Simulation summary

wurtzite AlN in #186, lithium–boron defect pair (Li_Al–B_Al), charge state -2, C1 symmetry
functional: HSE06 at r²SCAN's lattice
shortest B–N bond length at the defect: 1.548 Å